H interstitial defect in the vicinity of the orthorhombic Hf0.5Zr0.5O2(100)/a-SiO2 interface (o-Hf0.5Zr0.5O2, d = 6.2 Å from interface 2, coordinated by 1 O for q = +1 and by 1 Hf + 1 Zr for q = -1) was studied in hybrid DFT (HSE06) (remark: one site in one model; a metastable level; the H stays a proton, with its electrons on the stack's own atoms; its depth differs with its charge; this method missed its lab check), where its Fermi energy, from the orthorhombic Hf0.5Zr0.5O2 VBM, at which charge states +1 and 0 are equally stable equals 5.30 eV, its E_C − ε(+1/0) for orthorhombic Hf0.5Zr0.5O2 equals 0.27 eV, its E_t − E_v (+1/0), a-SiO2 equals 5.66 eV and its E_C − E_t (+1/0, a-SiO2) equals 1.81 eV.